Computed values

- gaseous GeHFCl, name: chlorofluorogermyl radical: binary-encounter-Bethe (BEB) theory on G0W0 levels//ωB97X-D3(BJ) (remark: not checked against measurements) total electron-impact ionization cross section at 70 eV 7.94 Å², total electron-impact ionization cross section at 100 eV 7.76 Å², total electron-impact ionization cross section at 200 eV 6.22 Å², total electron-impact ionization cross section at 500 eV 3.68 Å², total electron-impact ionization cross section at 1000 eV 2.24 Å²
- gaseous FeI2(CO)2, name: dicarbonyldiiodoiron: binary-encounter-Bethe (BEB) theory on G0W0 levels//ωB97X-D3(BJ) (remark: not checked against measurements; a ground state's spin is unsure) total electron-impact ionization cross section at 70 eV 19.8 Å², total electron-impact ionization cross section at 100 eV 19.1 Å², total electron-impact ionization cross section at 200 eV 15.2 Å², total electron-impact ionization cross section at 500 eV 9.09 Å², total electron-impact ionization cross section at 1000 eV 5.58 Å²
- gaseous Hf(NHMe)4, name: tetrakis(methylamido)hafnium: binary-encounter-Bethe (BEB) theory on G0W0 levels//ωB97X-D3(BJ) (remark: not checked against measurements) total electron-impact ionization cross section at 70 eV 29.0 Å², total electron-impact ionization cross section at 100 eV 28.1 Å², total electron-impact ionization cross section at 200 eV 22.2 Å², total electron-impact ionization cross section at 500 eV 13.0 Å², total electron-impact ionization cross section at 1000 eV 7.86 Å²
- gaseous ZnMe(SiCl3), name: methyl(trichlorosilyl)zinc: binary-encounter-Bethe (BEB) theory on G0W0 levels//ωB97X-D3(BJ) (remark: not checked against measurements) total electron-impact ionization cross section at 70 eV 19.2 Å², total electron-impact ionization cross section at 100 eV 18.5 Å², total electron-impact ionization cross section at 200 eV 14.7 Å², total electron-impact ionization cross section at 500 eV 8.81 Å², total electron-impact ionization cross section at 1000 eV 5.43 Å²
- gaseous SnCl2(OH2), name: aquadichlorotin: binary-encounter-Bethe (BEB) theory on G0W0 levels//ωB97X-D3(BJ) (remark: not checked against measurements) total electron-impact ionization cross section at 70 eV 13.7 Å², total electron-impact ionization cross section at 100 eV 13.0 Å², total electron-impact ionization cross section at 200 eV 9.92 Å², total electron-impact ionization cross section at 500 eV 5.66 Å², total electron-impact ionization cross section at 1000 eV 3.39 Å²
- gaseous Cu(OH), name: hydroxocopper: binary-encounter-Bethe (BEB) theory on G0W0 levels//ωB97X-D3(BJ) (remark: not checked against measurements) total electron-impact ionization cross section at 70 eV 6.03 Å², total electron-impact ionization cross section at 100 eV 6.35 Å², total electron-impact ionization cross section at 200 eV 5.98 Å², total electron-impact ionization cross section at 500 eV 4.22 Å², total electron-impact ionization cross section at 1000 eV 2.79 Å²
- gaseous CoCl2(PH3), name: dichloro(phosphine)cobalt: binary-encounter-Bethe (BEB) theory on G0W0 levels//ωB97X-D3(BJ) (remark: not checked against measurements) total electron-impact ionization cross section at 70 eV 14.4 Å², total electron-impact ionization cross section at 100 eV 14.1 Å², total electron-impact ionization cross section at 200 eV 11.6 Å², total electron-impact ionization cross section at 500 eV 7.07 Å², total electron-impact ionization cross section at 1000 eV 4.37 Å²
- gaseous GeH2(OMe), name: dihydrido(methoxo)germanium: binary-encounter-Bethe (BEB) theory on G0W0 levels//ωB97X-D3(BJ) (remark: not checked against measurements) total electron-impact ionization cross section at 70 eV 9.20 Å², total electron-impact ionization cross section at 100 eV 8.88 Å², total electron-impact ionization cross section at 200 eV 6.96 Å², total electron-impact ionization cross section at 500 eV 4.05 Å², total electron-impact ionization cross section at 1000 eV 2.45 Å²
- gaseous AsMe2(OSiMe3), name: dimethyl(trimethylsiloxy)arsine: binary-encounter-Bethe (BEB) theory on G0W0 levels//ωB97X-D3(BJ) (remark: not checked against measurements) total electron-impact ionization cross section at 70 eV 25.3 Å², total electron-impact ionization cross section at 100 eV 24.3 Å², total electron-impact ionization cross section at 200 eV 18.9 Å², total electron-impact ionization cross section at 500 eV 10.9 Å², total electron-impact ionization cross section at 1000 eV 6.55 Å²
- gaseous SiH3(NC4H8), name: (pyrrolidino)silane: binary-encounter-Bethe (BEB) theory on G0W0 levels//ωB97X-D3(BJ) (remark: not checked against measurements) total electron-impact ionization cross section at 70 eV 17.7 Å², total electron-impact ionization cross section at 100 eV 17.1 Å², total electron-impact ionization cross section at 200 eV 13.3 Å², total electron-impact ionization cross section at 500 eV 7.68 Å², total electron-impact ionization cross section at 1000 eV 4.62 Å²
- gaseous SiH(NMe2), name: (dimethylamido)hydridosilicon: binary-encounter-Bethe (BEB) theory on G0W0 levels//ωB97X-D3(BJ) (remark: not checked against measurements) total electron-impact ionization cross section at 70 eV 12.6 Å², total electron-impact ionization cross section at 100 eV 11.9 Å², total electron-impact ionization cross section at 200 eV 9.18 Å², total electron-impact ionization cross section at 500 eV 5.25 Å², total electron-impact ionization cross section at 1000 eV 3.15 Å²
- gaseous Cu(acac), name: (acetylacetonato)copper: binary-encounter-Bethe (BEB) theory on G0W0 levels//ωB97X-D3(BJ) (remark: not checked against measurements) total electron-impact ionization cross section at 70 eV 19.5 Å², total electron-impact ionization cross section at 100 eV 19.7 Å², total electron-impact ionization cross section at 200 eV 16.9 Å², total electron-impact ionization cross section at 500 eV 10.8 Å², total electron-impact ionization cross section at 1000 eV 6.82 Å²
- gaseous MoMeF3, name: trifluoro(methyl)molybdenum: binary-encounter-Bethe (BEB) theory on G0W0 levels//ωB97X-D3(BJ) (remark: not checked against measurements) total electron-impact ionization cross section at 70 eV 11.0 Å², total electron-impact ionization cross section at 100 eV 11.4 Å², total electron-impact ionization cross section at 200 eV 9.89 Å², total electron-impact ionization cross section at 500 eV 6.28 Å², total electron-impact ionization cross section at 1000 eV 3.93 Å²
- gaseous MoCl2, name: molybdenum dichloride: binary-encounter-Bethe (BEB) theory on G0W0 levels//ωB97X-D3(BJ) (remark: not checked against measurements) total electron-impact ionization cross section at 70 eV 12.7 Å², total electron-impact ionization cross section at 100 eV 12.2 Å², total electron-impact ionization cross section at 200 eV 9.41 Å², total electron-impact ionization cross section at 500 eV 5.42 Å², total electron-impact ionization cross section at 1000 eV 3.26 Å²
- gaseous ScCp2Br, name: bromobis(cyclopentadienyl)scandium: binary-encounter-Bethe (BEB) theory on Hartree-Fock orbitals with an ωB97M-V threshold (remark: not checked against measurements) total electron-impact ionization cross section at 70 eV 28.4 Å², total electron-impact ionization cross section at 100 eV 27.4 Å², total electron-impact ionization cross section at 200 eV 21.5 Å², total electron-impact ionization cross section at 500 eV 12.5 Å², total electron-impact ionization cross section at 1000 eV 7.56 Å²
- gaseous SnMe(vinyl), name: methyl(vinyl)tin: binary-encounter-Bethe (BEB) theory on G0W0 levels//ωB97X-D3(BJ) (remark: not checked against measurements) total electron-impact ionization cross section at 70 eV 13.4 Å², total electron-impact ionization cross section at 100 eV 12.6 Å², total electron-impact ionization cross section at 200 eV 9.47 Å², total electron-impact ionization cross section at 500 eV 5.33 Å², total electron-impact ionization cross section at 1000 eV 3.18 Å²
- gaseous Al(SH)2, name: bis(sulfanyl)aluminium: binary-encounter-Bethe (BEB) theory on G0W0 levels//ωB97X-D3(BJ) (remark: not checked against measurements) total electron-impact ionization cross section at 70 eV 12.0 Å², total electron-impact ionization cross section at 100 eV 11.0 Å², total electron-impact ionization cross section at 200 eV 7.97 Å², total electron-impact ionization cross section at 500 eV 4.37 Å², total electron-impact ionization cross section at 1000 eV 2.57 Å²
- gaseous SiHClBr, name: bromochlorosilyl radical: binary-encounter-Bethe (BEB) theory on G0W0 levels//ωB97X-D3(BJ) (remark: not checked against measurements) total electron-impact ionization cross section at 70 eV 11.3 Å², total electron-impact ionization cross section at 100 eV 10.5 Å², total electron-impact ionization cross section at 200 eV 7.85 Å², total electron-impact ionization cross section at 500 eV 4.37 Å², total electron-impact ionization cross section at 1000 eV 2.59 Å²
- gaseous Zr(NHtBu)(OMe)3, name: (tert-butylamido)trimethoxozirconium: binary-encounter-Bethe (BEB) theory on G0W0 levels//ωB97X-D3(BJ) (remark: not checked against measurements) total electron-impact ionization cross section at 70 eV 34.3 Å², total electron-impact ionization cross section at 100 eV 33.7 Å², total electron-impact ionization cross section at 200 eV 27.1 Å², total electron-impact ionization cross section at 500 eV 16.1 Å², total electron-impact ionization cross section at 1000 eV 9.79 Å²
- gaseous SiH2(OEt), name: ethoxodihydridosilicon: binary-encounter-Bethe (BEB) theory on G0W0 levels//ωB97X-D3(BJ) (remark: not checked against measurements) total electron-impact ionization cross section at 70 eV 11.6 Å², total electron-impact ionization cross section at 100 eV 11.2 Å², total electron-impact ionization cross section at 200 eV 8.84 Å², total electron-impact ionization cross section at 500 eV 5.16 Å², total electron-impact ionization cross section at 1000 eV 3.12 Å²
- gaseous HfO2, name: hafnium dioxide: binary-encounter-Bethe (BEB) theory on G0W0 levels//ωB97X-D3(BJ) (remark: not checked against measurements) total electron-impact ionization cross section at 70 eV 9.28 Å², total electron-impact ionization cross section at 100 eV 9.16 Å², total electron-impact ionization cross section at 200 eV 7.52 Å², total electron-impact ionization cross section at 500 eV 4.55 Å², total electron-impact ionization cross section at 1000 eV 2.79 Å²
- gaseous MoCl5(py), name: pentachloro(pyridine)molybdenum: binary-encounter-Bethe (BEB) theory on Hartree-Fock orbitals with an ωB97M-V threshold (remark: not checked against measurements; its ionization threshold is unsure) total electron-impact ionization cross section at 70 eV 30.1 Å², total electron-impact ionization cross section at 100 eV 29.4 Å², total electron-impact ionization cross section at 200 eV 23.3 Å², total electron-impact ionization cross section at 500 eV 13.6 Å², total electron-impact ionization cross section at 1000 eV 8.26 Å²
- gaseous Hf(NMe2)3(OH), name: tris(dimethylamido)(hydroxo)hafnium: binary-encounter-Bethe (BEB) theory on G0W0 levels//ωB97X-D3(BJ) (remark: not checked against measurements) total electron-impact ionization cross section at 70 eV 33.7 Å², total electron-impact ionization cross section at 100 eV 32.7 Å², total electron-impact ionization cross section at 200 eV 26.0 Å², total electron-impact ionization cross section at 500 eV 15.3 Å², total electron-impact ionization cross section at 1000 eV 9.25 Å²
- gaseous In(hfac), name: (hexafluoroacetylacetonato)indium: binary-encounter-Bethe (BEB) theory on G0W0 levels//ωB97X-D3(BJ) (remark: not checked against measurements) total electron-impact ionization cross section at 70 eV 21.3 Å², total electron-impact ionization cross section at 100 eV 22.3 Å², total electron-impact ionization cross section at 200 eV 19.9 Å², total electron-impact ionization cross section at 500 eV 12.9 Å², total electron-impact ionization cross section at 1000 eV 8.19 Å²